compound & space group & case & functional & remark & result \\
\hline
saddle point for the gas-phase RhCl(CO)$_2$ + AlH$_3$ → RhH(CO)$_2$ + AlH$_2$Cl ligand-exchange reaction & - & singlet pathway, elementary step 2 of 2 & ωB97X-D3(BJ) & - & Rh–Cl separation for the bond that undergoes scission in the reaction 2.59 Å; Rh-Cl Mayer bond order (bond broken by the reaction) 0.33; Al–H separation for the bond that undergoes scission in the reaction 1.82 Å; Al-H Mayer bond order (bond broken by the reaction) 0.40; separation of the rhodium and hydrogen atoms between which the reaction forms a bond 1.69 Å; Mayer bond order of the new Rh–H bond made by the reaction 0.47 \\
isolated neutral Co–Ru diatomic system & - & unrestricted formalism, lowest electronic state obtained & scalar-relativistic r2SCAN & - & ⟨S**2⟩ at r = 0.7 Å 3.79; ⟨S**2⟩ at r = 0.8 Å 3.83; ⟨S**2⟩ at r = 0.9 Å 3.92; ⟨S**2⟩ at r = 1 Å 0.88; ⟨S**2⟩ at r = 1.1 Å 0.94; ⟨S**2⟩ at r = 1.2 Å 0.94 \\
gas-phase reaction SnH3(OEt) → SnH3 + OEt & - & - & PBE0-D3(BJ) & not checked against measurements & enthalpy of bond dissociation at 298 K 301.0 kJ mol⁻¹; entropy of reaction at 298 K and 1 bar 170 J/(mol K) \\
Cu2O & Pn-3m & N on O's site next to interstitial H, charge 0 & r²SCAN & such values missed their lab check, which had only other elements & average change in copper 2p binding energy from its perfect-crystal value for 2 atoms 1.9 Å from the defect center (initial-state approximation) -0.04 eV; initial-state Cu 2p core-level shift ΔE$_B$ with respect to the perfect crystal for the atom at 2.1 Å from the defect centre 0.09 eV; initial-state Cu 2p core-level shift ΔE$_B$ with respect to the perfect crystal for the atom at 2.3 Å from the defect centre 0.13 eV; initial-state Cu 2p core-level shift ΔE$_B$ with respect to the perfect crystal for the atom at 2.8 Å from the defect centre 0.10 eV; average change in copper 2p binding energy from its perfect-crystal value for 2 atoms 3.0 Å from the defect center (initial-state approximation) -0.07 eV; initial-state Cu 2p core-level shift ΔE$_B$ with respect to the perfect crystal for the atom at 3.3 Å from the defect centre -0.05 eV \\
bare Ru(0001) slab & - & reaction [C11H19O2]* + Ru(tmm)(CO)3 → [C11H19O2]Ru(tmm)(CO)2* + CO (Ru(tmm)(CO)3 = tricarbonyl(trimethylenemethane)ruthenium) at a full inhibitor layer of 2,2,6,6-tetramethyl-3,5-heptanedione (enol) (bound by Hthd → C11H19O2* + ½ H2; 1.9 per nm²), 1.57 nm² supercell, gas pressure 10 Pa & transition-state theory on optB88-vdW//r2SCAN+rVV10 & not checked against measurements; an unconfirmed saddle; with estimated vibrations & common logarithm of the forward reaction rate coefficient (per second, from the adsorbed state) at 250 °C -5.5 \\
cleavage of hydrogen from surface-bound CH$_4$, with CH$_3$ and H both staying adsorbed, on C54-TiSi$_2$(111) terminated by silicon & - & - & optB88-vdW//rev-vdW-DF2 & the same calculation in rev-vdW-DF2 missed its lab check & intrinsic activation energy of the surface step, from the adsorbed reactant 1.46 eV; transition-state energy relative to the gas-phase reactant 1.29 eV \\
ZrO$_2$:Ge (Pca2₁, Ge on 3.12% of cation sites) & - & stress-free, one SQS (Zr$_{31}$GeO$_{64}$), homogeneous switching, polar layers become spacers and spacers become polar & r2SCAN+rVV10 & this method missed its lab check; real films switch at far lower fields & E$_c$,int from the path's maximum slope, forward direction 8.4 MV/cm; backward intrinsic coercive field (maximum-slope estimate from the switching path) 8.4 MV/cm \\
interstitial O in a stack of amorphous Al2O3 between TiN(001) electrodes with 5.2 more O per nm² & - & 1.7 Å from the electrode's outer plane at interface 1, 8.6×10¹³ per cm² & HSE & one site in one model; the defect moves or rebonds away from this site; includes another atom's leaving its site & number of electrons the electrode gains from the defect, from Bader analysis -1.55; QTAIM atomic charge of O -1.32 e \\
gas-phase dissociation Co(iPr-amd)⁺ → Co + iPr-amd⁺ (rearranged) & - & iPr-amd: N,N'-diisopropylacetamidinato & ωB97M-V//ωB97X-D3(BJ) & not checked against measurements & fragmentation energy at 0 K 2.93 eV \\
amorphous InGaZnO4 (cooled at 3 K/ps) & - & H atom (neighbours Ga at 1.71 Å (which has 4 O), Zn at 1.82 Å (4 O), Zn at 1.89 Å (4 O); nearest O at 2.52 and 2.56 Å) at an O vacancy holding one H (charge +1; as H on metal; the missing O was bonded to 1 In, 1 Ga and 2 Zn; nearest metals Zn at 1.7 Å, Zn at 1.8 Å, Ga at 2.1 Å, In at 3.0 Å and Zn at 3.2 Å) & r²SCAN & such values missed their lab check, which had only other elements; a learned potential made the glass; includes a lasting rearrangement of the glass & ²H quadrupole coupling C_Q (eQV_zz/h) 0.055 MHz; EFG tensor asymmetry 0.65 \\
single adatom of Au on a one-layer-thick MoS$_2$ sheet & - & - & r2SCAN+rVV10 & - & adatom–S bond length (shortest) at the most stable site 2.30 Å; height above the topmost atom of the clean surface at the most stable adsorption site 2.27 Å; Bader charge in the ground-state adsorption site -0.06 e; absolute Hirshfeld spin moment of the adatom at its most stable site 0.64 Bohr magnetons \\
bare W(110) slab & - & reaction [C5H4N]* + HfCp2Me2 → Me* + [C5H4N]Hf(C5H5)2Me* (HfCp2Me2 = bis(cyclopentadienyl)dimethylhafnium) at a full inhibitor layer of pyridine (bound by pyridine → C5H4N* + ½ H2; 4.7 per nm²), 1.48 nm² supercell & rev-vdW-DF2//r2SCAN+rVV10 & not checked against measurements; a higher saddle may lie on the way; from a constrained structure, not a true saddle & ΔE$_{TS}$ (vs. separated reactants) 2.06 eV; activation barrier from the adsorbed state 2.64 eV \\
isolated neutral Sc–In diatomic system & - & energetically most favorable electronic state identified & scalar-relativistic r2SCAN & the basis may hold a barely bound electron too tightly & splitting between the two lowest-energy electron configurations found (R = 0.25 Å) 0.49 eV \\
OH-terminated m-HfO$_2$(-111) (terminal OH: 2.3 nm⁻², bridging OH: 2.3 nm⁻²) & - & surface Hf atom (bonded to 6 O, and to Cl of the adsorbate; 1.8 Å below the adsorbate-free surface's top heavy atom; one of 2 alike) beside intact adsorbed Si(nPr)Cl3, adsorbate coverage of 0.76 per nm² & HSE06 ΔSCF on r2SCAN+rVV10 geometries & its lab check passed, but had no case like this; at best metastable, as a reacted form is lower; less sure for a transition metal in a compound & Hf 4f7/2 BE shift from the substrate signal 0.07 eV \\
amorphous SiO$_2$ with 4.1 OH/nm² & - & band of the O-H stretch of OH bonded to Si (2 modes per cell) at the reacting site before the step O-H* + SiMe3Cl → O-SiMe3* + HCl, cell area 1.5 nm² & rev-vdW-DF2 & one small patch, and a learned potential made the glass & average bond length for the stretching mode 0.970 Å \\
bare (100) surface of TiN & - & ordered monolayer of the phosphonic acid C4H11O3P (R-PO(OH)2 → RPO3* + H2, R = butyl) & r2SCAN+rVV10 on rev-vdW-DF2 geometries & this kind of calculation missed its lab check & packing density with the lowest energy per molecule among 3.2, 3.74 and 4.48 3.20 molecules/nm² \\